Calculated properties

formula, space group, system, functional, remark, formation energy [eV]
ScAg2Zn, P4mm, "neutral Sc vacancy, 32-atom cell, from the pure elements", DFT-HSE06, doubtful: it includes the strain energy of another functional's geometry, 1.75
PtTi6Ge2, "P-62m, hexagonal", "point defect Pt_Ti^{×} (13-fold site), 27-atom cell, from the pure elements", DFT-PBEsol, -, 0.27
AuLaSTe, "Pbcm, orthorhombic", "point defect Te_i^{×}, 32-atom cell, from the pure elements", vdW-DF3-opt2, doubtful: it includes the strain energy of another functional's geometry, 1.88
Ga4CaSrO8, "Imm2, orthorhombic", "point defect Ca_i^{×}, 28-atom cell, from the pure elements", DFT (LDA), doubtful: it includes the strain energy of another functional's geometry, -2.04
NbTaY2Si2, "P-4m2, tetragonal", "point defect Ta_i^{×}, 24-atom cell, from the pure elements", r²SCAN+D3(BJ)+SOC, doubtful: it includes the strain energy of another functional's geometry, 4.43
Ca3Mg8La, R3m, "neutral Mg-on-La antisite, 48-atom cell, from the pure elements", DFT-HSE06, doubtful: it includes the strain energy of another functional's geometry, 0.66
ordered In0.5Ga0.5S, "P63mc, hexagonal", "point defect In_Ga^{×}, 32-atom cell, from the pure elements", r²SCAN+D3(BJ), -, 0.06
Cr2Ti6C3N5, "P1, triclinic", "point defect V_Ti^{×} (site 1 of 6), 32-atom cell, from the pure elements", DFT-r2SCAN, -, 5.62
cubic CsCdCl3, Pm-3m, "neutral Cs vacancy, 35-atom cell, from the pure elements", DFT-HSE06, doubtful: it includes the strain energy of another functional's geometry, 6.29
MnFe2Pt2Ni5, C2/m, "neutral Pt vacancy, 30-atom cell, from the pure elements", DFT-r2SCAN, -, 2.01
Zr2Hf2O, "P4/mmm, tetragonal", "point defect V_Hf^{×} (14-fold site), 40-atom cell, from the pure elements", DFT-PBEsol, doubtful, 2.42
TaTi5C5, "P-1, triclinic", "point defect V_C^{×} (site 3 of 3), 33-atom cell, from the pure elements", r²SCAN+rVV10+SOC, doubtful: it includes the strain energy of another functional's geometry, 1.45
ZnCo4Si3, "R3, rhombohedral", "point defect V_Si^{×}, 32-atom cell, from the pure elements", PET-OMat-S (machine-learned potential), -, 3.13
Ge5Si3, P-4m2, "neutral Si vacancy (next to 2 Ge and 2 Si), 32-atom cell, Ge-rich", TPSS, doubtful: it includes the strain energy of another functional's geometry, 2.60
Zn9Pt2Sc3, "C2/m, monoclinic", "point defect V_Zn^{×} (8-fold site), 28-atom cell, from the pure elements", DFT-HSE06, doubtful: it includes the strain energy of another functional's geometry, 0.66
MoMg3O6, "R-3, rhombohedral", "point defect Mg_i^{×}, 40-atom cell, from the pure elements", mBEEF, doubtful: it includes the strain energy of another functional's geometry, -0.71
Ta2WN3, P3, "neutral N vacancy, 36-atom cell, from the pure elements", DFT-PBEsol, doubtful, 1.63
KLuW2O8, C2/c, "neutral O vacancy (site 4 of 4), 24-atom cell, from the pure elements", SOGGA, doubtful: it includes the strain energy of another functional's geometry, 5.66
Al3LuC3, "P63/mmc, hexagonal", "point defect V_Al^{×} (3-fold site), 56-atom cell, from the pure elements", r²SCAN+D3(BJ)-ATM, -, 5.62
Sn2TaS4Se2, "P1, triclinic", "point defect V_Sn^{×} (next to 3 S and 3 Se), 36-atom cell, from the pure elements", TM, doubtful: it includes the strain energy of another functional's geometry, 2.69
Ga6InP2As5, "Cm, monoclinic", "point defect V_As^{×} (site 4 of 5), 42-atom cell, from the pure elements", PET-OMAD-S (machine-learned potential), -, 3.02
Ge6C, "R3m, rhombohedral", "point defect C_i^{×}, 42-atom cell, C-rich", MACE-MPA-0 (machine-learned potential), -, 0.75
Pd4NiCu3, P4/mmm, "neutral Cu vacancy (site 3 of 3), 32-atom cell, from the pure elements", r²SCAN+rVV10, -, 1.32
CaMg6VO8, P4/mmm, "neutral O vacancy (next to 5 Mg and 1 V), 32-atom cell, from the pure elements", SCAN+rVV10, doubtful: it includes the strain energy of another functional's geometry, 7.03